Calculations on CuMo2 (P-3m1) (constrained to the Co2Cu lattice) with PW91 yield a density of states N(E) averaged over approximately EF ± 0.4 eV of 0.775 states/eV per atom.
Calculations on HfMoN2 (P3m1) with LDA yield a density of states N(E) averaged over approximately EF ± 0.4 eV of 0.363 states/eV per atom.
With rev-vdW-DF2, we obtain for MoReTe4 (P-3m1) (remark: doubtful) a density of states N(E) averaged over approximately EF ± 0.4 eV of 0.510 states/eV per atom and a spin polarisation near the Fermi level of 11.25 %.
Calculations on Mo2Se6Te2TiW (Cm) (biaxially strained by +1% in the (100) plane) with optB88-vdW yield a density of states N(E) averaged over approximately EF ± 0.4 eV of 0.348 states/eV per atom.
Calculations on HfNZr (Pm) (biaxially strained by -1.5% in the (001) plane) with r2SCAN yield a density of states N(E) averaged over approximately EF ± 0.4 eV of 0.409 states/eV per atom, an elastic strain energy of 5.917 meV/atom and a mean biaxial stress (tension positive) of -4.248 GPa.
With PBEsol, we obtain for Ni12CdAl3 (P4/mmm) a density of states N(E) averaged over approximately EF ± 0.4 eV of 0.971 states/eV per atom, a spin polarisation near the Fermi level of -35.69 % and a maximum site-projected spin moment of 0.334 Bohr magnetons.
With PBEsol, we obtain for Co2O8TiW (Amm2) (remark: not the ground state) a density of states N(E) averaged over approximately EF ± 0.4 eV of 0.546 states/eV per atom, a spin polarisation near the Fermi level of -50.42 % and a maximum site-projected spin moment of 2.778 Bohr magnetons.
With PBE, we obtain for In (Cmce) a density of states N(E) averaged over approximately EF ± 0.4 eV of 0.299 states/eV per atom.
Calculations on C6NbTa5 (C2/m) (uniaxially strained by -0.8% along [100]) with PBEsol yield a density of states N(E) averaged over approximately EF ± 0.4 eV of 0.311 states/eV per atom, an elastic strain energy of 1.150 meV/atom and a uniaxial stress (+ tensile, − compressive) of -3.877 GPa.
With PBEsol, we obtain for N6Ti3V2Zr (Pmm2) (biaxially strained by +1.6% in the (001) plane) a density of states N(E) averaged over approximately EF ± 0.4 eV of 0.600 states/eV per atom, an elastic strain energy of 8.541 meV/atom and a mean biaxial stress (tension positive) of 8.904 GPa.
Calculations on NaNiO2 (Cmcm) (spins ferromagnetic) with LDA (remark: doubtful: the average over energy may be far from the value at the Fermi level itself, and can even change the other way) yield a density of states N(E) averaged over approximately EF ± 0.4 eV of 0.383 states/eV per atom.
Calculations on RuW2NbO8 (Cmmm) (at 6 GPa) with PBEsol (remark: doubtful) yield a density of states N(E) averaged over approximately EF ± 0.4 eV of 0.305 states/eV per atom.
Calculations on Al5W (P6322) (uniaxially strained by +1.6% along [0001]) with PBEsol yield a density of states N(E) averaged over approximately EF ± 0.4 eV of 0.186 states/eV per atom.
Calculations on SnSi5Ge5C (Pm) (-1% uniaxial strain along [100]) with PBEsol yield a density of states N(E) averaged over approximately EF ± 0.4 eV of 0.124 states/eV per atom, an elastic strain energy of 0.768 meV/atom and a uniaxial stress (+ tensile, − compressive) of -1.238 GPa.
With PBE, we obtain for RuV4TaO12 (Cmmm) a density of states N(E) averaged over approximately EF ± 0.4 eV of 0.386 states/eV per atom, a spin polarisation near the Fermi level of 69.20 % and a maximum site-projected spin moment of 1.041 Bohr magnetons.
With PBEsol, we obtain for N3TaW2 (P-6m2) (uniaxially strained by +2% along [0001]) a density of states N(E) averaged over approximately EF ± 0.4 eV of 0.390 states/eV per atom, an elastic strain energy of 8.292 meV/atom and a uniaxial stress (+ tensile, − compressive) of 12.70 GPa.
With PBEsol, we obtain for CrNb3S6 (P6322) (under biaxial strain of +1.5% in the (10-10) plane, other dimensions fixed) (remark: doubtful) a density of states N(E) averaged over approximately EF ± 0.4 eV of 0.260 states/eV per atom and an elastic strain energy of 5.119 meV/atom.
Calculations on Mo3N4W (P63mc) (5 GPa) with r²SCAN+SOC yield a density of states N(E) averaged over approximately EF ± 0.4 eV of 0.366 states/eV per atom.
Calculations on TaNb7N8 (Pmm2) with r2SCAN yield a density of states N(E) averaged over approximately EF ± 0.4 eV of 0.175 states/eV per atom.
With PBEsol, we obtain for AlFe2Mo (I4/mmm) (under biaxial strain of +2.25% in the (001) plane, other dimensions fixed) a density of states N(E) averaged over approximately EF ± 0.4 eV of 0.690 states/eV per atom, a maximum site-projected spin moment of 1.198 Bohr magnetons, an elastic strain energy of 17.31 meV/atom and a mean biaxial stress (tension positive) of 9.907 GPa.
Calculations on N3Nb2Ta (C2/m) with PBE yield a density of states N(E) averaged over approximately EF ± 0.4 eV of 0.378 states/eV per atom.
Calculations on CNTi2 (P3m1) (uniaxially strained by +1.2% along [0001]) with LDA yield a density of states N(E) averaged over approximately EF ± 0.4 eV of 0.316 states/eV per atom.
Calculations on C2HfTa (P2/m) (uniaxially strained by +1.2% along [100]) with r2SCAN yield a density of states N(E) averaged over approximately EF ± 0.4 eV of 0.243 states/eV per atom.
With r2SCAN, we obtain for Nb2Si8TaZr (C222) a density of states N(E) averaged over approximately EF ± 0.4 eV of 0.269 states/eV per atom.
Calculations on NbS5Se3Sn3 (P3m1) with r2SCAN yield a density of states N(E) averaged over approximately EF ± 0.4 eV of 0.296 states/eV per atom.
With PBE, we obtain for NiPd (Pmmn) (ISPIN = 1) (remark: doubtful) a density of states N(E) averaged over approximately EF ± 0.4 eV of 1.993 states/eV per atom.
Calculations on HfSi4Ti3 (Pm) with PBE yield a density of states N(E) averaged over approximately EF ± 0.4 eV of 0.391 states/eV per atom.
Calculations on Co3Ni4Pd8Pt (R3m) with PBE yield a density of states N(E) averaged over approximately EF ± 0.4 eV of 1.328 states/eV per atom, a spin polarisation near the Fermi level of -54.86 % and a maximum site-projected spin moment of 1.954 Bohr magnetons.
Calculations on WIrO4 (Pmmm) (-0.5% uniaxial strain along [100]) with PBE yield a density of states N(E) averaged over approximately EF ± 0.4 eV of 0.476 states/eV per atom.
With PW91, we obtain for W2ReO9 (Cmmm) (remark: doubtful) a density of states N(E) averaged over approximately EF ± 0.4 eV of 0.154 states/eV per atom.
Calculations on Mo2S7TeV2 (P3m1) with PBE+D3(BJ) yield a density of states N(E) averaged over approximately EF ± 0.4 eV of 0.358 states/eV per atom, a spin polarisation near the Fermi level of -25.58 % and a maximum site-projected spin moment of 0.748 Bohr magnetons.
Calculations on CHg2Sr2Te (P-6) (1 GPa) with BLYP yield a density of states N(E) averaged over approximately EF ± 0.4 eV of 0.273 states/eV per atom.